Simulation summary

Formula & System & Functional & Remark & Result \\
\hline
Mg on Hf's site in a stack of monoclinic HfO2(010) between TiN(001) electrodes & 3.2 Å from the electrode's outer plane at interface 1, in the monoclinic HfO2, at a site bonded to 7 O, 9.4×10¹³ per cm² & DFT-PBEsol & one site in one model & electrons donated by the defect to the electrode (Bader) -0.81; Bader charge on Mg 1.75 e \\
interstitial O in a stack of orthorhombic Hf0.5Zr0.5O2 between TiN(111) electrodes with 5.6 more O per nm² & 1.2 Å from the electrode's outer plane at interface 1, 6.3×10¹³ per cm² & DFT-r2SCAN & one site in one model; the defect moves or rebonds away from this site & electrons donated by the defect to the electrode (Bader) -0.01; minimum bond length at the O atom (O–Hf bond) 2.04 Å; Bader charge on O -1.39 e \\